According to RPBE, isolated In(ads) at step B (triangular microfacet) of Ag(111) has an adsorption energy difference between the foot of the step and the terrace (step minus terrace, negative if the step is favored) of -0.358 eV.
At the r2SCAN+rVV10 level, isolated Zn(ads) at step B (triangular microfacet) of Rh(111) (remark: the slab's magnetism may be an artefact) shows an adsorption energy difference between the foot of the step and the terrace (step minus terrace, negative if the step is favored) of -0.713 eV.
At the GGA-PBEsol level, a single Sn adatom at an A step (with a square microfacet) of Ir(111) shows an adsorption energy difference between the foot of the step and the terrace (step minus terrace, negative if the step is favored) of -1.188 eV.
According to RPBE, a single Ti adatom at an A step (with a square microfacet) of Os(0001) has an adsorption energy difference between the foot of the step and the terrace (step minus terrace, negative if the step is favored) of -1.115 eV.
According to GGA-PBEsol, an isolated Mo adatom at the A step of stepped Re(0001) (square microfacet) has an adsorption energy difference between the foot of the step and the terrace (step minus terrace, negative if the step is favored) of -1.091 eV.
According to GGA-PBEsol, a single Au adatom at an A step (with a square microfacet) of Hf(0001) has an adsorption energy difference between the foot of the step and the terrace (step minus terrace, negative if the step is favored) of -0.413 eV.
According to r2SCAN+rVV10, an isolated Sb adatom at the A step of stepped Co(0001) (square microfacet) has an adsorption energy difference between the foot of the step and the terrace (step minus terrace, negative if the step is favored) of -0.746 eV.